{"compound": "cubic rocksalt (B1) Ga0.75Sc0.25N with 2.08% boron substitution on the cation sublattice", "system": "fully relaxed, single Ga35Sc12BN48 SQS", "method": "DFT (LDA)", "remark": "not checked against measurements", "cell parameter a [Å]": 4.257}
{"compound": "amorphous phase of In-Ga-Zn-O with 5:1:3 cation stoichiometry", "system": "O atom (bonded to 1 In, 1 Ga and 2 Zn; 3.10 Å from the defect) at an O vacancy holding two H (charge 0; as two H on metals; the missing O was bonded to 3 In and 1 Ga; nearest metals Ga at 1.9 Å, In at 2.3 Å, In at 2.3 Å, In at 2.4 Å and In at 3.5 Å)", "method": "HSE06 on r2SCAN geometries", "remark": "such values missed their lab check; a learned potential made the glass", "¹⁷O NMR quadrupolar coupling parameter C_Q [MHz]": 2.61}
{"compound": "gas-phase protolysis Ru(C2H5)Cp(CO)2 + HN(CH3)2 → Ru(N(CH3)2)Cp(CO)2 + C2H6", "method": "transition-state theory with Eckart tunneling on r2SCAN-D4//ωB97X-D3(BJ)", "remark": "the same calculation in ωB97M-V missed its lab check on rates", "log10 of the bimolecular rate constant in cm³/(molecule·s) at 100 °C (high-pressure limit)": -41.9, "log10 of the bimolecular rate constant in cm³/(molecule·s) at 200 °C (high-pressure limit)": -36.5, "log10 of the bimolecular rate constant in cm³/(molecule·s) at 300 °C (high-pressure limit)": -32.7, "log10 of the bimolecular rate constant in cm³/(molecule·s) at 400 °C (high-pressure limit)": -30.1}
{"compound": "Ta cluster with 4 atoms on Cu(111)", "system": "no chemical reaction with the support", "method": "r2SCAN+rVV10", "remark": "this method missed its lab check", "energy of the heaped or upright form less the flat-lying form [eV]": 0.66}
{"compound": "diamond-cubic Ge", "space_group": "Fd-3m", "system": "Re on Ge's site, charge -1, no free-carrier scattering", "method": "r2SCAN + T-matrix and Boltzmann transport", "remark": "this method missed its lab check on dopants that give free carriers", "phonon thermal conductivity at 300 K and a defect density of 1 × 10¹⁷ cm⁻³ [W/mK]": 60.3, "phonon thermal conductivity at 300 K and a defect density of 1 × 10¹⁸ cm⁻³ [W/mK]": 59.8, "lattice thermal conductivity (LTC) with 1 × 10^19 defects/cm^3 at T = 300 K [W/mK]": 55.5, "κL at 300 K with 1 × 10²⁰ defects/cm³ [W/mK]": 39.0, "kL (300 K, defect conc. 1e21 cm⁻³) [W/mK]": 16.8}
{"compound": "Zn7Nb6", "space_group": "No. 166", "method": "RPBE//rev-vdW-DF2", "remark": "not checked against measurements", "formation free energy at 200 °C including harmonic vibrational contributions [eV per atom]": -0.087, "formation free energy at 300 °C including harmonic vibrational contributions [eV per atom]": -0.079, "formation free energy at 400 °C including harmonic vibrational contributions [eV per atom]": -0.071}
{"compound": "the reaction CH2NH* → CH2* + NH* on Ni(111)", "method": "harmonic transition-state theory on optB88-vdW//rev-vdW-DF2", "remark": "the same calculation in rev-vdW-DF2 missed its lab check on barriers", "log₁₀ of the forward rate constant kf (s⁻¹) at 200 °C": 5.2, "log₁₀ of the forward rate constant kf (s⁻¹) at 300 °C": 6.6, "log₁₀ of the forward rate constant kf (s⁻¹) at 400 °C": 7.6, "log10 of the site-normalized backward rate constant in s⁻¹ at unit coverages, 300 °C": 1.6, "reactive sticking coefficient at 300 °C (log10)": -0.5}
{"compound": "amorphous InGaZnO4", "system": "H atom (neighbours Zn at 1.66 Å (which has 3 O), Zn at 1.73 Å (3 O); nearest O at 2.49 and 2.51 Å) at interstitial H (charge -1; as H on metal; nearest metals Zn at 1.7 Å, Zn at 1.7 Å, Ga at 2.2 Å, In at 2.8 Å and In at 3.0 Å)", "method": "DFT-r2SCAN", "remark": "such values missed their lab check, which had only other elements; a learned potential made the glass; usually not the lowest form at this charge", "²H quadrupole coupling C_Q (eQV_zz/h) [MHz]": 0.054, "asymmetry parameter of the nuclear quadrupole interaction": 0.25}
{"compound": "gas-phase dissociative ionization e⁻ + AlHPh → AlH + Ph⁺ + 2 e⁻", "method": "PBE0-D3(BJ)//ωB97X-D3(BJ)", "remark": "not checked against measurements", "0 K thermochemical threshold energy [eV]": 10.73}
{"compound": "amorphous phase of In-Ga-Zn-O with 2:1:1 cation stoichiometry", "system": "In atom (neighbours O at 2.11, 2.15, 2.16, 2.24, 2.34 and 2.53 Å; nearest metal Ga at 3.14 Å; 2.52 Å from the defect) at interstitial H (charge 0; as H on metal; nearest metals Zn at 1.7 Å, In at 2.5 Å, Ga at 2.6 Å, In at 2.7 Å and In at 2.7 Å)", "method": "LAK on r2SCAN geometries", "remark": "a learned potential made the glass; the isotropic part lacks core polarization; this form is never the stable one in HSE06", "isotropic hyperfine constant A_iso of ¹¹⁵In [MHz]": -90.0, "smallest-magnitude principal value of the ¹¹⁵In hyperfine tensor [MHz]": -86.0, "principal hyperfine parameter Aii of ¹¹⁵In (second largest in magnitude) [MHz]": -91.0, "largest-magnitude principal value of the ¹¹⁵In hyperfine tensor [MHz]": -92.0}
{"compound": "Cl/Si(110)", "system": "reaction SiH4(g) + Cl* → H* + SiH3Cl(g) (exchange with a surface group; the two bonds swap partners) at a surface Si atom, 1.25 nm² surface cell", "method": "ωB97M-V//r2SCAN+rVV10 with a CCSD(T) cluster correction", "remark": "not checked against measurements; includes the strain of a crowded layer", "adsorption energy prior to reaction, negative for binding [eV]": -0.19, "reaction energy from separated reactants to separated products [eV]": -0.45, "reaction energy ΔE, separated reactants → adsorbed products (before desorption) [eV]": -0.74, "energy needed to release the adsorbed product into the gas phase [eV]": 0.28}
{"compound": "bare W(110)", "system": "reaction Si(nBu)(OH)3 → C4H11O3Si* + H* (by O-H scission; Si(nBu)(OH)3 = butyltrihydroxysilane), 1.13 nm² cell", "method": "r2SCAN+rVV10", "remark": "this method missed its lab check on barriers", "transition-state energy relative to the separated reactants [eV]": -1.57}
{"compound": "gaseous Hf(MeCp)2Me", "system": "name: methylbis(methylcyclopentadienyl)hafnium", "method": "ωB97M-V without VV10//ωB97X-D3(BJ)", "permanent electric dipole moment [D]": 1.20}
{"compound": "second transition state of Cl⁻ attack on the Al2O3 model cluster Al(OH)2(H2O)-OAl(OH)2(H2O) in aqueous solution (Al–O cleavage pathway)", "system": "3 further explicit waters, etchant at 1 mol/L, a path on which the metal first binds the new group; at this point: Al-O breaks", "method": "B3LYP-D4/C-PCM", "length of the Al–O bond to the leaving group [Å]": 2.603, "imaginary frequency magnitude [cm-1]": 105}
{"compound": "α-quartz GeO2", "space_group": "P3121", "system": "Sb on Ge's site", "method": "r2SCAN with HSE06 band edges", "remark": "a further charge may be stable; this method missed its lab check", "maximum stable charge state, q_max [e]": 1, "lowest stable charge state [e]": -1}
{"compound": "gas-phase reaction MoO2(acac)2 → MoO2(CH3C(O)CHC(CH2)O) + Hacac", "system": "Hacac: acetylacetone (enol), acac: acetylacetonate", "method": "CCSD(T)//PBE0-D3(BJ)", "remark": "the same calculation in ωB97M-V missed its lab check on main-group barriers; the saddle lies below the separated products", "ΔH‡ at 298 K for one step [kJ/mol]": 177.1}
{"compound": "electron-induced heterolytic cleavage CO2 → CO⁺ + O⁻ in the gas phase", "method": "B2GP-PLYP-D3(BJ)//ωB97X-D3(BJ)", "remark": "not checked against measurements", "0 K thermochemical threshold energy [eV]": 18.13}
{"compound": "amorphous phase of In-Ga-Zn-O with 1:3:2 cation stoichiometry", "system": "In atom (neighbours O at 2.10, 2.12, 2.14, 2.16, 2.20 and 2.48 Å; nearest metal Ga at 2.93 Å; 4.51 Å from the defect) at an O vacancy (charge +1; the missing O was bonded to 1 Ga and 3 Zn; nearest metals Zn at 1.4 Å, Ga at 1.6 Å, Ga at 3.2 Å, Zn at 3.2 Å and Ga at 3.6 Å)", "method": "HSE06 on r2SCAN geometries", "remark": "a learned potential made the glass; this form is never the stable one in HSE06", "s-like net spin within the atom's PAW radius [electrons]": 0.001, "p contribution to the atom's net spin in its projector augmented-wave (PAW) sphere [electrons]": 0.000, "local d spin magnetization in the PAW sphere [electrons]": 0.000}
{"compound": "amorphous phase of In-Ga-Zn-O with 1:2:1 cation stoichiometry", "system": "O atom (bonded to 2 In and 1 Ga; 3.58 Å from the defect) at an O vacancy holding one H (charge -1; as H on metal; the missing O was bonded to 1 In and 2 Ga; nearest metals In at 1.6 Å, Ga at 1.7 Å, Ga at 2.0 Å, Zn at 3.4 Å and In at 3.8 Å)", "method": "LAK on r2SCAN geometries", "remark": "such values missed their lab check; a learned potential made the glass; metals trap two of the electrons, and in HSE06 such forms are almost never as stable as charge +1", "¹⁷O NMR quadrupolar coupling parameter C_Q [MHz]": 4.62}
{"compound": "layered Ruddlesden-Popper perovskite Sr5Ti4O13", "system": "stress-free, space group Ccce, the ideal Ruddlesden-Popper cell's axes a ≤ b", "method": "DFT (LDA)", "remark": "not checked against measurements", "avg. ∠M–X–M (X = anion linking MX₆ octahedra) [deg]": 174.7}
{"compound": "bare Ru(0001)", "system": "tricarbonyl(1,3-cyclohexadiene)ruthenium adsorbed on a full inhibitor layer of (dimethylamino)trimethylsilane (bound by SiMe3(NMe2) → SiC5H14N* + ½ H2; 1.9 per nm²), 1.57 nm² cell, gas at 10 Pa", "method": "transition-state theory on r2SCAN+rVV10", "remark": "not checked against measurements; it binds more strongly between the inhibitors; with estimated vibrations", "log10 θ_mol,eq (fractional, non-reactive) at 250 °C": -10.0}
{"compound": "Si (Fd-3m) with Te on 1.85% of the Si sites (9.2×10²⁰ cm⁻³)", "system": "periodic array of neutral dopants, at the undoped r2SCAN lattice, no spin-orbit coupling", "method": "DFT-r2SCAN", "remark": "not checked against measurements", "change in energy on doping of the lowest level arising from the conduction band edge splitting [eV]": -0.162, "unfolding weight of the lowest-energy CBM sublevel [%]": 87, "change in energy on doping of the second-lowest level arising from the conduction band edge splitting [eV]": 0.171, "spectral weight of the second-lowest level formed by splitting of the conduction band edge Ec [%]": 8}
{"compound": "reaction Rh(acac)(CO)2(g) → Rh(s) + 3/2 C2H2(g) + 4 CO(g) + 2 H2(g)", "system": "acac: acetylacetonate", "method": "RPBE//rev-vdW-DF2", "remark": "this method missed its lab check, putting depositions too far uphill", "electronic energy change of the reaction, ΔE [eV]": 7.28, "ΔG at 200 °C with each gas at 1 bar [eV]": 1.98, "ΔG at 300 °C with each gas at 1 bar [eV]": 1.04, "ΔG at 400 °C with each gas at 1 bar [eV]": 0.11}
{"compound": "wurtzite AlN with Mg on 16.7% of the cation sites and Ge on 16.7% of the cation sites", "system": "stress-free, one quasi-random Al32Mg8Ge8N48 cell, single domain", "method": "DFT (LDA)", "remark": "not checked against measurements", "C11 [GPa]": 351, "C12 [GPa]": 132, "C13 [GPa]": 104, "C33 [GPa]": 334, "C44 [GPa]": 101}
{"compound": "GaP", "system": "vacancy-mediated germanium diffusion on the gallium sublattice, path: the lowest for long-range travel, charge -2", "method": "DFT-PBEsol", "remark": "not checked against measurements", "migration barrier [eV]": 2.04, "pressure derivative of the migration barrier, dE_m/dP [Å^3]": 0.7, "minimum ∂Em/∂ε_biax over orientations, (001) plane, tensile strain positive [meV/%]": -51, "strain derivative of the migration barrier for biaxial strain in the (001) plane (tensile positive), maximum over orientations [meV/%]": 90, "lower limit over orientations of the slope of hopping barrier versus tensile strain, uniaxial loading along [110] [meV/%]": -34, "highest change in migration barrier per unit tensile strain over all orientations, uniaxial stress along [110] [meV/%]": 59}
{"compound": "pristine TiN(100) against an amorphous SiO2 surface carrying 4.1 OH groups per nm²", "system": "initial uptake of tricarbonyl(trimethylenemethane)ruthenium after the inhibitor butylphosphonic acid (100 Pa; a layer with a one-molecule gap in each cell wherever it stays), precursor pressure at the surface 10 Pa", "method": "transition-state theory on r2SCAN+rVV10 (no better than guessing on published processes)", "remark": "this method missed its lab check on sticking probabilities; first steps on ideal surfaces, not a film's selectivity; one patch of a glass that a learned potential made; the reference surface relaxed to a lower form; the slab has a lower form; this approach missed its lab check on selectivity; uptake on SiO2 may be too high; uptake on TiN(100) may be too low", "log₁₀(r(TiN(100))/r(SiO2)), T = 150 °C": -27.9, "log₁₀(r(TiN(100))/r(SiO2)), T = 250 °C": -22.7, "log₁₀(r(TiN(100))/r(SiO2)), T = 350 °C": -19.2}
{"compound": "Mo3Si", "space_group": "No. 223", "system": "phosphorus in an interstitial position (P_i)", "method": "RPBE + defect scattering theory", "remark": "not checked against measurements; a host atom left its site as it relaxed", "dilute-limit defect resistivity per at.% [μΩ cm per at.%]": 22.2}
{"compound": "ZnO", "system": "gallium–vacancy defect pair (Ga_Zn–V_Zn), charge -1, atom: O with 1 Ga at 1.81 Å and 2 Zn at 1.92 to 1.93 Å, 1.8 Å from the defect", "method": "HSE06 ΔSCF on r2SCAN geometries", "remark": "such values missed their lab check", "O 1s core-level shift (CLS) referenced to the ideal bulk crystal [eV]": -0.58}
{"compound": "Co(0001) whose terrace holds 7.1 Cl atoms per nm²", "system": "etch step *CoCl + *Cl → CoCl2(g) (the Co is an adatom, and takes Cl from the terrace), 0.84 nm² surface cell", "method": "RPBE//r2SCAN+rVV10", "remark": "not checked against measurements; the open-shell product is less sure", "largest cumulative energy rise from any state to a later one on the reaction and desorption pathway [eV]": 0.70}
{"compound": "gas-phase reaction Ru(cymene) + Si(OH)4 → RuH(OSi(OH)3)(cymene)", "system": "second reactant: a molecular model of a silanol, in a model with no Si-H; surface modeled: silica; cymene: p-cymene", "method": "ωB97X-D3(BJ) (ωB97X-V for some structures)", "remark": "another of the model's groups binds in the highest saddle, which may lie too low", "singlet TS entropy relative to isolated reactants (T = 298 K, p = 1 bar) [J/(mol K)]": -213.0, "ZPE correction to the singlet barrier height measured from the isolated reactants [kJ/mol]": -1.7}
{"compound": "alpha-quartz SiO2", "space_group": "P3221", "system": "Be on Si's site", "method": "r2SCAN with HSE06 band edges + a polaron self-interaction correction", "remark": "an unsure finite-size correction", "zero-phonon line for electron capture in charge state -1 [eV]": 3.30, "lattice relaxation energy for electron capture by the -1 charge state [eV]": 1.34, "mean phonon energy ħω for electron capture at q = -1 [meV]": 100, "Huang–Rhys factor S (lower bound, electron capture, q = -1)": 13.4, "classical electron capture barrier for charge state -1 [eV]": 0.72, "emission FWHM at 300 K for electron capture in charge state -1 [eV]": 0.88}
{"compound": "amorphous SrTiO3", "system": "reaction Sr-O + H2O → Sr-OH + H-O of one molecule with one Sr-O bond, at one 2.59 Å bond picked as typical, with the attacked Sr bonded to 7 O, and the leaving O to 1 Ti and 3 Sr at angles of 89°, 97° and 110° to the bond, in the product", "method": "r2SCAN+rVV10", "remark": "a learned potential made the glass; other bonds change too; the attacked bond doesn't fully break", "q_Bader(attacked Sr) [e]": 1.62, "Bader charge of the leaving oxygen [e]": -1.36, "q_Bader(O of the molecule) [e]": -1.32, "Bader charge on the transferred H atom [e]": 0.63}